DFT results

| Formula | Symmetry | System | Functional | Remark | Result |
|---|---|---|---|---|---|
| PdSrP | I41md | -0.5% uniaxial strain along [100] | SG4 | - | atomic volume 21.0 A^3/atom |
| RhSc6P2 | P-62m | - | PBEsol+DMFT | - | largest lasting magnetic moment of any d shell in the paramagnetic regime 0.034 μB; highest instantaneous on-site magnetic moment of the d electrons 1.203 μB; m*/m_band 1.005 |
| AlRuZr4N2 | P-6m2 | - | PET-MAD-S 1.6 (machine-learned potential) | - | G_Hill 91.26 GPa; polycrystalline Young's modulus (Hill) 229.7 GPa; C11 293.8 GPa; C12 83.25 GPa; C13 97.27 GPa; C33 284.9 GPa |
| Al4As3Sb | Amm2 | - | PBEsol | - | harmonic average of the effective mass of holes over crystal directions 0.223 m₀; G_Hill 36.25 GPa; polycrystalline Young's modulus (Hill) 91.97 GPa; Poisson's ratio (Voigt–Reuss–Hill average) 0.269; Vickers hardness (empirical model) 5.473 GPa |
| C15 ZrCo2 | Fd-3m | +1.6% uniaxial strain along [001], other dimensions held | PBEsol | - | ρ × λ parallel to the c axis 8.235 10⁻¹⁶ Ω m²; E(ε) − E(0) 3.319 meV atom⁻¹; uniaxial stress σ (positive in tension) 4.839 GPa |
| Sn4PdCo2 | R-3m | +1.5% biaxial strain in the (0001) plane | PBEsol | without LO-TO splitting | maximum zone-center phonon frequency (no LO-TO splitting) 211 cm⁻¹ |
| Ti6Si2P | P-62m | on the lattice of Ti6Ga2P | PBEsol | - | electronic density of states near the Fermi level (within about 0.2 eV) 0.529 states/eV per atom |
| NiPt2Si6 | P-3m1 | - | PBEsol | - | room-temperature resistivity 20.7 μΩ-cm |
| Ga7N3Sb2As2 | P1 | - | r2SCAN | - | mixing enthalpy with respect to R3 Ga7N3As4 and R3 Ga7N3Sb4 19.34 meV atom⁻¹ |
| GaAlSe3 | Cc | - | HISS | - | B0 29 GPa |
| YIn2ScN4 | C2/m | - | LDA | doubtful: it includes the strain energy of another functional's geometry | E_f -1.06 eV atom⁻¹ |
| AuKRbSb | P21/m | - | r2SCAN | - | lowest q = 0 optical phonon frequency ν_opt (minus sign if imaginary) 35.00 cm⁻¹ |